First-principles data

Within r²SCANh+SOC, Pb3CdS2Se2 (R3m) (-4.5% uniaxial strain along [11-20], other dimensions held) is found to have a calculated band gap of 0.44 eV. Rb₂YGaBr₆ (R3̄, rhombohedral) was studied in DFT-HSE06, where its calculated band gap equals 4.31 eV. Within DFT-PBEsol, CsAgBr₂ (R3̄m, rhombohedral) is found to have a calculated band gap of 2.10 eV. Within DD-r²SCANH, CoIr₃Sb₄Se₄ (R3, rhombohedral) (in the CoIr₃Sb₄Te₄ lattice) is found to have a calculated band gap of 1.15 eV. Within DFT-HSE06, Ta₂RhNiCu₂Al₂ (P4̄m2, tetragonal) is found to have a calculated band gap of 0.00 eV. Within optB88-vdW, TiTaCr₄ (F4̄3m, cubic) (under biaxial strain of +2% in the (110) plane) is found to have a calculated band gap of 0.00 eV. ZrV₂C₂ (R3̄m, rhombohedral) (in the TaV₂C₂ lattice) was studied in DFT (LDA), where its calculated band gap equals 0.00 eV. Na₂GeN₂ (I4/mmm, tetragonal) (under biaxial strain of -0.75% in the (100) plane) was studied in DFT-r2SCAN, where its calculated band gap equals 0.82 eV.